Calculated properties

Task: estimate the r2SCAN+rVV10 result for CdBe7S5Se3 (space group P3m1).
Answer: electron effective mass 0.53 m_0

Q: What does HSE06 give for M-type LuTaO4 (space group C2/c)?
A: The electron effective mass is 1.43 m_0.

Task: estimate the HSE06 result for TlNa2PTe4 (space group I-42m).
Answer: electron effective mass 0.85 m_0

Task: estimate the PBEsol result for LuYH2O2S2 (space group Pm).
Answer: electron effective mass 1.47 m_0

Q: What does r²SCAN give for CdI3 (space group C2) (+2.4% biaxial strain in the (100) plane, other dimensions held) (remark: doubtful)?
A: The electron effective mass is 1.32 m_0.

Q: What does r²SCAN give for Mg2SiGeO6 (space group C2/m)?
A: The electron effective mass is 0.38 m_0.

Task: estimate the r2SCAN+D3(BJ) result for COTe (space group R3m) (+1% uniaxial deformation along [11-20]) (remark: doubtful).
Answer: electron effective mass 1.09 m_0

Task: estimate the PBEsol result for Cd2Pb3S5 (space group I4/mmm) (ε_biax = -0.75% in the (100) plane) (remark: doubtful).
Answer: electron effective mass 0.24 m_0

Q: What does SOGGA give for C4H5N3O2 (space group P1) (+2% uniaxial strain along [010])?
A: The electron effective mass is 3.07 m_0.

Q: What does HSE06+D3(BJ) give for C4H6I2N2Zn (space group Cmcm)?
A: The electron effective mass is 0.81 m_0.

Task: estimate the r2SCAN+rVV10 result for molybdenum trisulfide (MoS3) (space group Pnma) (ε_biax = +1.2% in the (001) plane).
Answer: electron effective mass 1.27 m_0

Task: estimate the HSE12s result for LaHI2 (space group P63/mmc).
Answer: electron effective mass 0.84 m_0

Q: What does HISS give for SnPbS2 (space group Amm2)?
A: The electron effective mass is 0.21 m_0.

Task: estimate the WC result for wurtzite-stannite HgAg2GeS4.
Answer: electron effective mass 0.09 m_0

Q: What does PBEsol give for Ga4PAs3 (space group Amm2)?
A: The electron effective mass is 0.05 m_0.
In the lab, GaP0.25As0.75 (alloy, F-43m) shows an electron mass of 0.15 m_e (5.7e+18 carriers per cm³, 300 K, n-type, reflectivity and Faraday rotation).

Task: estimate the PBEsol+D3 result for C2H8FN4O4P (space group Cc).
Answer: electron effective mass 3.78 m_0

Task: estimate the mBJ result for InGeS3 (space group C2/m).
Answer: electron effective mass 0.38 m_0

Task: estimate the mTASK result for ordered Cs0.5Na0.5Br (space group P4/nmm) (cell parameters taken from CsAgBr2).
Answer: electron effective mass 0.61 m_0

Q: What does AM05 give for FeBe4Si (space group F-43m) (remark: doubtful)?
A: The electron effective mass is 0.86 m_0.

Task: estimate the vdW-DF-cx result for Sr2TeSe2 (space group I4/mmm) (P = 4 GPa).
Answer: electron effective mass 0.27 m_0

Task: estimate the r²SCAN result for ytterbium arsenate (YbAsO4) (space group I41/amd) (uniaxial [001] strain of +3%, laterally clamped).
Answer: electron effective mass 0.43 m_0

Q: What does PBEsol give for Al2Ga2Sc3N7 (space group R3m)?
A: The electron effective mass is 0.38 m_0.

Q: What does r2SCAN+D3(BJ) give for niobium(V) oxide (Nb2O5) (space group P-1) (P = 4 GPa)?
A: The electron effective mass is 0.96 m_0.
Experimentally, Nb2O5 (α) has an electron mass of 4 m_e (oxygen-deficient, n-type, Seebeck effect).

Task: estimate the mBJ result for Ga2ScYN4 (space group I-4m2) (remark: doubtful).
Answer: electron effective mass 0.58 m_0